First-principles data

| crystal | case | theory | remark | increase in s-electron count within the atomic sphere relative to the same atom without the defect |
|---|---|---|---|---|
| a-InGaZnO$_4$ obtained at a quenching rate of 270 K ps⁻¹ | In atom (with a share of the trapped electrons; neighbours O at 2.10, 2.24 and 2.25 Å; nearest metal Zn at 3.02 Å; 3.65 Å from the defect) at interstitial H (charge -1; as a hydroxyl; nearest metals Zn at 2.2 Å, Zn at 2.3 Å, In at 2.5 Å, In at 2.6 Å and In at 2.7 Å) | r2SCAN meta-GGA | a learned potential made the glass; metals trap two of the electrons, and in HSE06 such forms are almost never as stable as charge +1; includes a lasting rearrangement of the glass | 0.23 |